First-principles data

Crystal & Method & Remark & Calculated band gap of the dielectric [eV] \\
\hline
amorphous Si0.7Tb0.3O1.59N0.18/GaN interface & dielectric-dependent PBE0 & a learned potential made the glass; 4f levels left out & 7.10 \\
amorphous Ti0.6Ga0.4O1.8/GaN interface & dielectric-dependent PBE0 & a learned potential made the glass & 5.16 \\